Simulation summary

Q: What does DFT (r2SCAN) give for TiMnAlGa (I4/mmm) (remark: doubtful)?
A: The volume is 14.9 Å³ per atom.